Compound  System  Method  Remark  Si 2p3/2 binding energy (referenced to the vacuum level of the adsorbate-free surface, calibrated to one measured line) [eV]  ΔBE(Si 2p3/2) vs. the substrate peak [eV]
bare Si(100), with buckled dimers (p(2×2))  Si atom (bonded to O and 3 C) of intact adsorbed SiMe3(OH), coverage 0.85 per nm²  PBEsol ΔSCF on r²SCAN+rVV10 geometries  its lab check passed, but had no case like this; at best metastable, as a reacted form is lower  106.95  2.61
dehydrated a-SiO2 (strained, exposed Si sites, 1.4 free OH nm⁻²)  surface Si atom (bonded to 4 O, and to N of the adsorbate; 1.4 Å below the adsorbate-free surface's top heavy atom) beside intact adsorbed trimethyl(pyrrolidino)silane, coverage 0.69 per nm²  HSE06 ΔSCF on r²SCAN+rVV10 geometries  its lab check passed, but had no case like this; one small patch, and a learned potential made the glass; the surface is metastable, as it has a lower form  109.16  0.31